Calculated properties

We ran r²SCAN+rVV10 on AgZn2AlSe4 (I-42m, No. 121) and found that its formation enthalpy is -0.8 eV/atom.